First-principles data

1. BaMgI4(001) surface [#88]: r2SCAN+rVV10 γ_surf 0.24 J/m2
2. Ca4HfO4 [#129]: r2SCAN meta-GGA formation energy per atom -2.79 eV atom⁻¹
3. Ti5Ge4 [#92], elements: metals: r2SCAN meta-GGA minimum swap energy ΔE_swap over pairs of unlike atoms 4.18 eV
4. Bi2O2Se [#139]: r2SCAN meta-GGA net magnetic moment μ 0.00 μB per atom